First-principles data

r2SCAN ΔSCF gives a Zn atom (with a share of the trapped electrons; neighbours O at 1.98, 1.98 and 2.29 Å; nearest metal Zn at 2.51 Å; 2.93 Å from the defect) at interstitial H (charge -1; as a hydroxyl; nearest metals Ga at 2.3 Å, Zn at 2.5 Å, Zn at 2.8 Å, Zn at 2.9 Å and Zn at 3.0 Å) in amorphous Ga-Zn-O with Ga:Zn = 1:1 (remark: not checked against measurements; a learned potential made the glass; metals trap two of the electrons, and in HSE06 such forms are almost never as stable as charge +1; includes a lasting rearrangement of the glass; without the cell's charged background, about 0.2 eV higher per unit of positive charge) a Zn 2p core-level binding energy shift relative to the Zn average in the defect-free film of 0.10 eV.
LAK ΔSCF on r2SCAN geometries predicts that a Zn atom (neighbours O at 1.90, 1.92, 2.02 and 2.41 Å; nearest metal In at 3.01 Å; 2.5 Å from the defect) at an O vacancy (charge +2; the missing O was bonded to 2 In and 1 Zn; nearest metals In at 2.2 Å, Zn at 2.5 Å, Ga at 2.9 Å, In at 3.4 Å and Zn at 3.5 Å) in amorphous InGaZnO4 (cooled at 3 K/ps) (remark: not checked against measurements; a learned potential made the glass; without the cell's charged background, about 0.2 eV higher per unit of positive charge) has a Zn 2p core-level binding energy shift relative to the Zn average in the defect-free film of 0.79 eV.
LAK ΔSCF on r2SCAN geometries gives a Zn atom (neighbours O at 1.94, 1.96 and 2.24 Å; H at 1.59 Å; nearest metal Ga at 2.91 Å; 1.59 Å from the defect) at interstitial H (charge -1; as H on metal; nearest metals Zn at 1.6 Å, Ga at 1.8 Å, In at 3.1 Å, Ga at 3.2 Å and Ga at 3.2 Å) in amorphous InGaZnO_x (In/Ga/Zn molar ratio 1/2/1) (remark: not checked against measurements; a learned potential made the glass; usually not the lowest form at this charge; without the cell's charged background, about 0.2 eV higher per unit of positive charge) a Zn 2p core-level binding energy shift relative to the Zn average in the defect-free film of 0.03 eV.
LAK ΔSCF on r2SCAN geometries predicts that a Zn atom (neighbours O at 1.93, 1.96, 1.99 and 2.00 Å; nearest metal Zn at 2.94 Å; 2.61 Å from the defect) at interstitial H (charge +1; as a hydroxyl; nearest metals Zn at 2.6 Å, In at 2.8 Å, Zn at 2.8 Å, In at 2.9 Å and Ga at 3.0 Å) in amorphous InGaZnO_x (In/Ga/Zn molar ratio 5/1/3) (remark: not checked against measurements; a learned potential made the glass; includes a lasting rearrangement of the glass; without the cell's charged background, about 0.2 eV higher per unit of positive charge) has a Zn 2p core-level binding energy shift relative to the Zn average in the defect-free film of 0.15 eV.
HSE06 ΔSCF on r2SCAN geometries gives a Zn atom (with a share of the trapped electrons; neighbours O at 1.98, 2.00 and 2.13 Å; nearest metal Zn at 2.56 Å; 1.74 Å from the defect) at an O vacancy (charge 0; the missing O was bonded to 4 Zn; nearest metals Zn at 1.7 Å, Zn at 1.9 Å, Zn at 2.1 Å, Zn at 2.8 Å and Zn at 2.9 Å) in amorphous In-Zn oxide (In:Zn = 1:5) (remark: not checked against measurements; a learned potential made the glass; it may ionize in a larger cell) a Zn 2p core-level binding energy shift relative to the Zn average in the defect-free film of -0.50 eV.
HSE06 ΔSCF on r2SCAN geometries gives a Zn atom (neighbours O at 1.91, 1.93, 1.98 and 2.08 Å; nearest metal Zn at 2.87 Å) in amorphous In-Ga-Zn oxide (In:Ga:Zn = 2:2:1) (defect-free, quenched sample 1) (remark: not checked against measurements; a learned potential made the glass) a Zn 2p core-level binding energy shift relative to the Zn average in the defect-free film of 0.22 eV.
LAK ΔSCF on r2SCAN geometries predicts that a Zn atom (neighbours O at 2.00, 2.05, 2.06, 2.10 and 2.12 Å; nearest metal Ga at 2.96 Å) in amorphous In-Ga-Zn oxide (In:Ga:Zn = 1:3:2) (defect-free, quenched sample 4) (remark: not checked against measurements; a learned potential made the glass) has a Zn 2p core-level binding energy shift relative to the Zn average in the defect-free film of -0.22 eV.
LAK ΔSCF on r2SCAN geometries predicts that a Zn atom (with a share of the trapped electrons; neighbours O at 1.94, 2.03 and 2.13 Å; nearest metal Zn at 2.40 Å; 3.83 Å from the defect) at an O vacancy holding one H (charge -1; as H on metal; the missing O was bonded to 2 In and 2 Zn; nearest metals Zn at 1.8 Å, In at 2.0 Å, In at 2.3 Å, Zn at 2.4 Å and Zn at 3.3 Å) in amorphous In-Zn-O with In:Zn = 1:3 (remark: not checked against measurements; a learned potential made the glass; it may ionize in a larger cell; metals trap two of the electrons, and in HSE06 such forms are almost never as stable as charge +1; without the cell's charged background, about 0.2 eV higher per unit of positive charge) has a Zn 2p core-level binding energy shift relative to the Zn average in the defect-free film of -0.37 eV.